[r2SCAN] ReAl₆ [Cmcm], Oᵢ–Va_Al pair, vacancy on the 8f Al site (remark: not checked against measurements; only metastable, as the same atoms are lower as a pair): E_f − E_f,min for O sites, Al-rich limit bounded by zero native defect formation energy = 1.60 eV, E_f − E_f,min for O sites, Re-rich limit bounded by zero native defect formation energy = 1.15 eV, defect formation energy relative to the lowest-energy O site, with chemical potentials halfway between their extremes = 1.37 eV
[PBEsol] Mo₃Al₈ [C2/m], Oᵢ–Va_Al pair, vacancy on the 4i Al site whose nearest neighbor is Al at 2.65 Å, cell with β = 101° (remark: not checked against measurements): E_f − E_f,min for O sites, Al-rich limit bounded by zero native defect formation energy = 2.98 eV, E_f − E_f,min for O sites, Mo-rich limit bounded by zero native defect formation energy = 0.73 eV, defect formation energy relative to the lowest-energy O site, with chemical potentials halfway between their extremes = 1.31 eV